formula & symmetry & method & result \\
\hline
NbRu2Cu & P4/mmm & MGGAC & density of states N(E) averaged over approximately E_F ± 0.2 eV 0.889 states/eV per atom; ⟨v_F⟩ 3.548 10⁵ m/s \\
MoRuNb2 & Pmmm, #47 & vdW-DF2 & transverse sound velocity v_t of the polycrystalline aggregate 2.835 km/s; elastic Debye temperature θ_D 365.3 K \\